crystal, space group, functional, formation energy from the elements [eV/atom]
PdHf₂N, #166, r²SCAN+rVV10, -1.27